Calculated properties

Mo4GaGe (P4/mmm) was studied in HSE06, where its calculated band gap equals 0.0 eV. Within r²SCAN, EuNiZnAl₂ (I4mm, tetragonal) is found to have a volume of 18 Å³ per atom. Within HSE06, Ca₂HgI₄ (R3̄m, rhombohedral) is found to have a calculated smallest direct gap of 4.063 eV. Within r2SCAN+D3(BJ)-ATM, Ta₃MoGeP₃ (Amm2, orthorhombic) is found to have a density of states within about 0.2 eV of the Fermi level of 0.231 states/eV per atom. Au2Mg3 (R-3m) (on the lattice of Au2Ag3) was studied in PET-MAD-S 1.6 (machine-learned potential) (remark: without LO-TO splitting), where its top optical phonon equals 257 cm⁻¹. Cs₄ZnSb₂ (R3̄m, rhombohedral) was studied in GGA-PBEsol, where its mean electron mass equals 0.26 electron masses. ilmenite-type ZnTiO₃ was studied in HSE06, where its calculated smallest direct gap equals 4.772 eV. As measured, ZnTiO3 (R-3) has a band gap of 3.1 eV. Sn₄SiGe₃Se₁₂ (P1, triclinic) was studied in r2SCAN+rVV10, where its hole mass (harmonic mean over directions) equals 0.820 m_e, its highest zone-centre vibration of the computed cell equals 440.4 cm⁻¹ and its energy of mixing from SnGeSe3 and SnSiSe3 in the P21/c structure equals 0.527 meV/atom.